{"compound": "beta-SiC", "system": "Fe_Si, charge +2, 2 unpaired electrons", "method": "r2SCAN", "Fe–C distance to the 4 nearest C neighbors [angstrom]": 1.89, "stretching force constant between iron and each of its 4 nearest carbon atoms [eV/Å²]": 9.2}